DFT results

compound	symmetry	case	functional	remark	azimuthally averaged tensile surface stress [N/m]
chalcopyrite copper indium diselenide	I-42d	(110) surface, terminated by Se over CuIn	r²SCAN	-	0.3
V4SiSe4S4	F-43m	(100) surface, ending in 2 Se over 2 S	r²SCAN	-	1.1
LaRh2Ge2	I4/mmm	(001) surface, terminated by a half-occupied layer of La over Ge	r²SCAN	-	0.7
Gd2Zn6Ge3	P-62m	(10-10) surface, terminated by Ge over Gd	r²SCAN	-	-0.1
Au4Al	P213	(110) surface, terminated by Au over Au, Au, Au and AuAl	r²SCAN	-	0.8
LiIrB	Fddd	(010) surface, terminated by a half-occupied layer of Li over B	r²SCAN	-	2.1
Zr3O	R-3c	(11-23) surface, terminated by a half-occupied layer of O over 3 Zr	r²SCAN	-	1.8
TlDyTe2	R-3m	(01-12) surface, terminated by Te over TlDy	r²SCAN+rVV10	4f levels left out	0.2
SrNb8O14	Pbam	(010) surface, terminated by a half-occupied layer of O over O	r²SCAN	-	-0.9
K2NaNiF6	I4/mmm	(110) surface, terminated by a half-occupied layer of K over F	r²SCAN+U	-	-0.8
TiV2Se4	C2/m	(20-1) surface, ending in Se over VSe	r²SCAN	-	0.7
TbIr2Si2	I4/mmm	(001) surface, ending in half a plane of Tb over Si	r²SCAN	-	0.8
CaAgVO4	Pnma	(010) surface, terminated by O over CaAgVO2	r²SCAN	-	0.6
Y6In2O	Fm-3m	(111) surface, terminated by a half-occupied layer of O over Y3In	r²SCAN	-	0.3
TiIr	P4/mmm	(100) surface, terminated by a half-occupied layer of Ir over Ti	r²SCAN	-	3.0
K2NdP2S7	P21/c	(10-3) surface, ending in KS (out of K4S8) over half a plane of S, PS, Nd, P, half a plane of S, K3S7 (out of K4S8) and 2 S	r²SCAN+rVV10	4f levels left out	0.3
Chevrel-phase CuMo3S4	P-1	(010) surface, terminated by Cu over S	r²SCAN	-	-0.9
LaYPt2Ga2	P-3m1	(01-12) surface, terminated by Pt over Ga	r²SCAN	-	1.3
CuCd2GaSe4	I-42m	(101) surface, terminated by a half-occupied layer of Cu over Se	r²SCAN+rVV10	-	0.0
CaTiN2	Pmmn	(001) surface, ending in Ca over N	r²SCAN	-	2.3
CaNbO3	Pnma	(100) surface, terminated by 2 O over Ca	r²SCAN	-	0.8
Tb2Ni2Sn	P4/mbm	(201) surface, terminated by Ni over Tb	r²SCAN	-	1.2
Sr2BiGeS5	Cmc21	(100) surface, terminated by Sr2BiGeS5 over Sr2BiGeS5	r²SCAN+rVV10	-	0.0
NdP (neodymium phosphide)	Fm-3m	(110) surface, terminated by NdP over NdP	r²SCAN	-	1.0